First-principles data

Crystal; Symmetry; Case; Functional; Remark; Average volume per atom [A^3/atom]
ordered In2.5Al0.5NSb2; P3m1, No. 156; -; DFT-PBEsol; -; 27
TiNbRu2; Pmma, No. 51; +2% biaxial strain in the (001) plane; PET-OMAD-S (machine-learned potential); -; 15
Fe5Co4Pt; P4/mmm, No. 123; -; EAM (force field); doubtful: it relaxed to a cell whose proportions differ from the given one's by over 8%; 11
TiMoN2; P-6m2; -; DFT-r2SCAN; -; 10